{"formula": "tetragonal lithium copper iron oxide Li2CuFeO4", "sg": "I-4m2, #119", "xc": "r2SCAN+U", "bulk modulus [GPa]": 141}
{"formula": "rhombohedral Mn-Cu-Zn-Ga compound Mn4CuZnGa2", "sg": "R-3m, #166", "xc": "r2SCAN", "energy of formation [eV per atom]": -0.14}
{"formula": "NbIn3Sn", "sg": "R-3m", "case": "start: HSE06", "xc": "G0W0@HSE06 with spin-orbit coupling", "margin of the class by G0W0 [eV]": 0.15}
{"formula": "Co2Ni3In", "sg": "P-3m1", "xc": "r2SCAN", "remark": "the magnetic order is undecided", "largest atomic moment [μB]": 2.14, "magnetisation [T]": 0.78, "size of the spin polarisation at Fermi level [%]": 49, "lead of parallel spins over the best other order [meV per magnetic atom]": 0.0}
{"formula": "trigonal thulium copper zinc arsenide TmCuZnAs2", "sg": "P3m1, #156", "xc": "HSE06", "remark": "4f levels left out", "computed least direct gap [eV]": 1.29}
{"formula": "tetragonal barium magnesium cobalt nitride BaMgCo2N2", "sg": "P42/mcm, #132", "xc": "r2SCAN", "volume [Å³ per atom]": 15.6}
{"formula": "tetragonal CoS (cobalt(II) sulfide)", "sg": "P42/mnm, #136", "xc": "r2SCAN", "shear modulus [GPa]": 26, "Young's modulus [GPa]": 67}
{"formula": "monoclinic titanium silicide TiSi3", "sg": "P21/m, #11", "xc": "r2SCAN", "density [g/cm³]": 3.56, "energy above competing phases [meV/atom]": 70, "cohesive energy [eV/atom]": 5.01, "states at Fermi level [per eV per atom]": 0.23}